Simulation summary

[collision-limit rate theory on r²SCAN-D4//ωB97X-D3(BJ)] the gas-phase ligand exchange TiH2F2 + AlH3 → TiH3F + AlH2F (remark: not checked against measurements; no saddle was found, and the real rate may be far lower; the pair may be trapped as a complex): log10 of an upper bound on the high-pressure-limit rate coefficient in cm³ molecule⁻¹ s⁻¹ at 100 °C = -16.4, log10 of an upper bound on the high-pressure-limit rate coefficient in cm³ molecule⁻¹ s⁻¹ at 200 °C = -14.8, log10 of an upper bound on the high-pressure-limit rate coefficient in cm³ molecule⁻¹ s⁻¹ at 300 °C = -13.7, log10 of an upper bound on the high-pressure-limit rate coefficient in cm³ molecule⁻¹ s⁻¹ at 400 °C = -12.9
[collision-limit rate theory on PW6B95-D3(BJ)//ωB97X-D3(BJ)] exchange reaction ScH₂Br(g) + SiH₄(g) → ScH₃(g) + SiH₃Br(g) (remark: not checked against measurements; no saddle was found, and the real rate may be far lower): log10 of an upper bound on the high-pressure-limit rate coefficient in cm³ molecule⁻¹ s⁻¹ at 100 °C = -30.5, log10 of an upper bound on the high-pressure-limit rate coefficient in cm³ molecule⁻¹ s⁻¹ at 200 °C = -26.0, log10 of an upper bound on the high-pressure-limit rate coefficient in cm³ molecule⁻¹ s⁻¹ at 300 °C = -23.1, log10 of an upper bound on the high-pressure-limit rate coefficient in cm³ molecule⁻¹ s⁻¹ at 400 °C = -21.0
[collision-limit rate theory on r²SCAN-D4//ωB97X-D3(BJ)] the gas-phase ligand exchange YCl3 + Al(C2H5)3 → Y(C2H5)Cl2 + Al(C2H5)2Cl (remark: not checked against measurements; no saddle was found, and the real rate may be far lower; the pair may be trapped as a complex): log10 of an upper bound on the high-pressure-limit rate coefficient in cm³ molecule⁻¹ s⁻¹ at 100 °C = -15.1, log10 of an upper bound on the high-pressure-limit rate coefficient in cm³ molecule⁻¹ s⁻¹ at 200 °C = -13.7, log10 of an upper bound on the high-pressure-limit rate coefficient in cm³ molecule⁻¹ s⁻¹ at 300 °C = -12.8, log10 of an upper bound on the high-pressure-limit rate coefficient in cm³ molecule⁻¹ s⁻¹ at 400 °C = -12.1
[collision theory for hard spheres 5 Å across] the gas-phase abstraction TiBr4 + GeH3 → TiBr3 + GeH3Br (remark: not checked against measurements; no saddle was found, and the real rate may be far lower): log10 of an upper bound on the high-pressure-limit rate coefficient in cm³ molecule⁻¹ s⁻¹ at 100 °C = -9.6, log10 of an upper bound on the high-pressure-limit rate coefficient in cm³ molecule⁻¹ s⁻¹ at 200 °C = -9.5, log10 of an upper bound on the high-pressure-limit rate coefficient in cm³ molecule⁻¹ s⁻¹ at 300 °C = -9.5, log10 of an upper bound on the high-pressure-limit rate coefficient in cm³ molecule⁻¹ s⁻¹ at 400 °C = -9.4
[collision-limit rate theory on PBE0-D3(BJ)//ωB97X-D3(BJ)] exchange reaction HfH₃I(g) + BH₃(g) → HfH₄(g) + BH₂I(g) (remark: not checked against measurements; no saddle was found, and the real rate may be far lower; the pair may be trapped as a complex): log10 of an upper bound on the high-pressure-limit rate coefficient in cm³ molecule⁻¹ s⁻¹ at 100 °C = -27.3, log10 of an upper bound on the high-pressure-limit rate coefficient in cm³ molecule⁻¹ s⁻¹ at 200 °C = -23.5, log10 of an upper bound on the high-pressure-limit rate coefficient in cm³ molecule⁻¹ s⁻¹ at 300 °C = -21.1, log10 of an upper bound on the high-pressure-limit rate coefficient in cm³ molecule⁻¹ s⁻¹ at 400 °C = -19.3
[collision-limit rate theory on PBE0-D3(BJ)//ωB97X-D3(BJ)] exchange reaction TiHF₃(g) + BH₃(g) → TiH₂F₂(g) + BH₂F(g) (remark: not checked against measurements; no saddle was found, and the real rate may be far lower; the pair may be trapped as a complex): log10 of an upper bound on the high-pressure-limit rate coefficient in cm³ molecule⁻¹ s⁻¹ at 100 °C = -18.0, log10 of an upper bound on the high-pressure-limit rate coefficient in cm³ molecule⁻¹ s⁻¹ at 200 °C = -15.9, log10 of an upper bound on the high-pressure-limit rate coefficient in cm³ molecule⁻¹ s⁻¹ at 300 °C = -14.6, log10 of an upper bound on the high-pressure-limit rate coefficient in cm³ molecule⁻¹ s⁻¹ at 400 °C = -13.6
[collision-limit rate theory on CCSD(T)//ωB97X-D3(BJ)] the gas-phase protolysis Sn(NH2)3Cl + NH3 → Sn(NH2)4 + HCl (remark: the same calculation in ωB97M-V missed its lab check on rates; no saddle was found, and the real rate may be far lower): log10 of an upper bound on the high-pressure-limit rate coefficient in cm³ molecule⁻¹ s⁻¹ at 100 °C = -22.4, log10 of an upper bound on the high-pressure-limit rate coefficient in cm³ molecule⁻¹ s⁻¹ at 200 °C = -19.7, log10 of an upper bound on the high-pressure-limit rate coefficient in cm³ molecule⁻¹ s⁻¹ at 300 °C = -17.9, log10 of an upper bound on the high-pressure-limit rate coefficient in cm³ molecule⁻¹ s⁻¹ at 400 °C = -16.6
[collision-limit rate theory on CCSD(T)//ωB97X-D3(BJ)] homogeneous gas-phase protolytic reaction between ZrF₄ and H₂O₂ producing Zr(OOH)F₃ and HF (remark: the same calculation in ωB97M-V missed its lab check on rates; no saddle was found, and the real rate may be far lower): log10 of an upper bound on the high-pressure-limit rate coefficient in cm³ molecule⁻¹ s⁻¹ at 100 °C = -12.1, log10 of an upper bound on the high-pressure-limit rate coefficient in cm³ molecule⁻¹ s⁻¹ at 200 °C = -11.5, log10 of an upper bound on the high-pressure-limit rate coefficient in cm³ molecule⁻¹ s⁻¹ at 300 °C = -11.1, log10 of an upper bound on the high-pressure-limit rate coefficient in cm³ molecule⁻¹ s⁻¹ at 400 °C = -10.8
[collision-limit rate theory on ωB97M-V//ωB97X-D3(BJ)] the gas-phase ligand exchange TiH3Br + SiH4 → TiH4 + SiH3Br (remark: not checked against measurements; no saddle was found, and the real rate may be far lower): log10 of an upper bound on the high-pressure-limit rate coefficient in cm³ molecule⁻¹ s⁻¹ at 100 °C = -26.6, log10 of an upper bound on the high-pressure-limit rate coefficient in cm³ molecule⁻¹ s⁻¹ at 200 °C = -22.9, log10 of an upper bound on the high-pressure-limit rate coefficient in cm³ molecule⁻¹ s⁻¹ at 300 °C = -20.5, log10 of an upper bound on the high-pressure-limit rate coefficient in cm³ molecule⁻¹ s⁻¹ at 400 °C = -18.8
[collision-limit rate theory on ωB97M-V//ωB97X-D3(BJ)] homogeneous gas-phase protolytic reaction between Al(CH₃O)F₂ and CH₃OH producing Al(CH₃O)₂F and HF (remark: this method missed its lab check on rates; no saddle was found, and the real rate may be far lower; the pair may be trapped as a complex): log10 of an upper bound on the high-pressure-limit rate coefficient in cm³ molecule⁻¹ s⁻¹ at 100 °C = -16.5, log10 of an upper bound on the high-pressure-limit rate coefficient in cm³ molecule⁻¹ s⁻¹ at 200 °C = -15.2, log10 of an upper bound on the high-pressure-limit rate coefficient in cm³ molecule⁻¹ s⁻¹ at 300 °C = -14.3, log10 of an upper bound on the high-pressure-limit rate coefficient in cm³ molecule⁻¹ s⁻¹ at 400 °C = -13.7
[collision-limit rate theory on PBE0-D3(BJ)//ωB97X-D3(BJ)] the gas-phase protolysis TiHBr3 + H2 → TiH2Br2 + HBr (remark: the same calculation in ωB97M-V missed its lab check on rates; no saddle was found, and the real rate may be far lower): log10 of an upper bound on the high-pressure-limit rate coefficient in cm³ molecule⁻¹ s⁻¹ at 100 °C = -34.0, log10 of an upper bound on the high-pressure-limit rate coefficient in cm³ molecule⁻¹ s⁻¹ at 200 °C = -28.4, log10 of an upper bound on the high-pressure-limit rate coefficient in cm³ molecule⁻¹ s⁻¹ at 300 °C = -24.7, log10 of an upper bound on the high-pressure-limit rate coefficient in cm³ molecule⁻¹ s⁻¹ at 400 °C = -22.1
[collision-limit rate theory on ωB97M-V//ωB97X-D3(BJ)] homogeneous gas-phase protolytic reaction between WO(NH₂)F₃ and NH₃ producing WO(NH₂)₂F₂ and HF (remark: this method missed its lab check on rates; no saddle was found, and the real rate may be far lower): log10 of an upper bound on the high-pressure-limit rate coefficient in cm³ molecule⁻¹ s⁻¹ at 100 °C = -15.9, log10 of an upper bound on the high-pressure-limit rate coefficient in cm³ molecule⁻¹ s⁻¹ at 200 °C = -14.6, log10 of an upper bound on the high-pressure-limit rate coefficient in cm³ molecule⁻¹ s⁻¹ at 300 °C = -13.7, log10 of an upper bound on the high-pressure-limit rate coefficient in cm³ molecule⁻¹ s⁻¹ at 400 °C = -13.1